According to DFT-r2SCAN, a W atom occupying an Al lattice site (W_{Al}) in cubic Al8SbAs7 in F-43m (an ordered alloy, on the 16e site with 3 As + 1 Sb neighbours at a mean 2.49 Å) has a closest tungsten–arsenic distance, charge state +1 of 2.48 Å, an off-centre displacement of the W atom at charge +1 of 0.07 Å, a closest tungsten–arsenic distance, charge state 0 of 2.50 Å and an off-centre displacement of the W atom at charge 0 of 0.16 Å.
At the ωB97X-D3(BJ) level, gaseous RuH(CH3)(cod)(CO)2 (cod: 1,5-cyclooctadiene) shows an electric dipole moment of 3.87 D.
At the r2SCAN on HSE06 geometries level, B on Si's site next to Mg on Si's site in 4H-SiC in P63mc (4H polytype, charge 0, spin 3/2, on the quasi-cubic site of Si and the quasi-cubic site of Si, about C1 symmetry, nucleus: Mg with 4 C at 2.12 to 2.16 Å, part of the defect, 2.12 Å from the atom with the most spin) (remark: the ground state is unsure; the isotropic part lacks core polarization) shows a ²⁵Mg isotropic hyperfine coupling constant of 3.36 MHz and a b(²⁵Mg) = (A∥ − a)/2 of -0.46 MHz.
At the RPBE level, a 2-atom Nb cluster on bare RuO2(110) (lowest form found, including any reaction with the surface) (remark: the same calculation in r2SCAN+rVV10 missed its lab check; it reacts with the surface, and a lower structure may well be missing; the slab's magnetism may be an artefact) shows an Eb = [n E_adatom/slab − E_cluster/slab − (n − 1) E_slab]/n of -0.01 eV, a formation energy per metal atom (reference: bulk metal) of -2.65 eV and an energy released per atom on forming the adsorbed cluster from free gas-phase atoms (positive if exothermic) of 9.04 eV.